First-principles data

Si(001) with a Cr overlayer by r²SCAN with HSE06 band edges -> Ec − EF at the interface 0.488 eV, EF − Ev at the interface 0.631 eV [experiment: Cr on Si: Schottky barrier for electrons 0.58 eV (298 K, n-type Si, sputtered or evaporated contact, zero bias, ideality factor 1.05, current-voltage), Schottky barrier for holes 0.5 eV (p-type)]